Computed values

We ran GGA-PBEsol on Hf2ZrGeO8 (space group I-42m, #121) and found that its volume per atom is 11 Å³ per atom.